Simulation summary

Q: What does LAK give for NiPt3Si4 (Cmc21) (under biaxial strain of -3% in the (001) plane)?
A: The theoretical band gap is 0.00 eV.

Q: What does DFT (PBE) give for MnFe6Ga6 (Immm)?
A: The net magnetic moment is 1.16 μB/atom.

Task: estimate the PBEsol+D3 result for a nanosheet of CdI2 (cadmium diiodide) (ε_biax = +3% in plane).
Answer: energy relative to the unstrained cell 11.91 meV/atom and mean in-plane stress, positive in tension 1.171 N/m

Q: What does DFT (PBE) give for Dy5Ni2Sb (I4/mcm)?
A: The formation energy is -0.54 eV/atom.